First-principles data

According to optB88-vdW, hexagonal Ba₃MnN₃ (space group P6₃/m) has a density of states within about 0.4 eV of the Fermi level of 0.477 states/eV per atom, a spin polarisation near the Fermi level of 50.47 % and a largest spin moment on one atom of 0.837 μB. According to HSEsol+SOC, the (100) surface plane of orthorhombic HfTi₂O (space group Cmmm) (9.2 Å film) has a density of states within about 0.2 eV of the Fermi level of 0.395 states/eV per atom. According to HSE06, a (110)-oriented film of ordered AlP₀.₅As₀.₅ (about 8 Å thick, with Sb for the outermost As) has a theoretical band gap of 1.66 eV. At the B3LYP level, a neutral sulfur-site vacancy (site 2 of 4) in pseudo-hollandite TlCr₅S₈ (28-atom cell) (remark: not the ground state; doubtful: the k-mesh, or the interpolation on it, may be too coarse) shows a theoretical widest gap near the Fermi level of 0.677 eV and a theoretical gap between filled and empty levels of 0.677 eV. At the LDA level, an isolated sheet of monoclinic CuTeSeCl (space group P2₁/c) (2 layers) shows a theoretical smallest direct gap of 0.985 eV. According to r2SCAN+D3(BJ), a sheet of NbWSSe3 (space group Pmn21) (3 layers) has a density of states within about 0.2 eV of the Fermi level of 0.411 states/eV per atom. At the PBEsol level, Li substituting for Ir in B2 IrAl (space group Pm-3m) (1 in 16) shows a density of states within about 0.4 eV of the Fermi level of 0.187 states/eV per atom. At the r2SCAN+D3(BJ) level, a neutral Ge-on-Si antisite (next to 2 C) in Si4C3Ge (space group Pmc21) (32-atom cell, from the pure elements) shows a defect formation energy of 0.65 eV.